Calculated properties

[r²SCAN] CoNi3Cu (space group R3m): net magnetization = 0.8 μ_B/atom
[r²SCAN] CoS (space group P4/m): net magnetization = 0.0 μ_B/atom
[r²SCAN] Sr5Zn (space group C2/m): net magnetization = 0.0 μ_B/atom
[r²SCAN] Ba4PuN5 (space group I4): net magnetization = 0.0 μ_B/atom
[r²SCAN+U] layered Li2MnO3 (space group C2/m): net magnetization = 0.0 μ_B/atom
[r²SCAN+U] CsNaUCl6 (space group P-31c): net magnetization = 0.2 μ_B/atom
[r²SCAN+rVV10] KCe3S6 (space group P2_1/m): net magnetization = 0.0 μ_B/atom
[r²SCAN+rVV10] Mn3TeS8 (space group R-3m): net magnetization = 0.8 μ_B/atom